Sr3Fe2SnO9 in P-3m1 was studied in r2SCAN, where its bulk modulus B equals 168 GPa. Ti6In2Se in Fm-3m was studied in MACE-MPA-0+D3(BJ) (machine-learned potential), where its bulk modulus B equals 121 GPa. Within r2SCAN, CuAgB₂Se₄ in I4̄ is found to have a bulk modulus B of 88 GPa. Within PET-OMAD-S (machine-learned potential), Tl₄InI₅ in Immm is found to have a bulk modulus B of 16 GPa.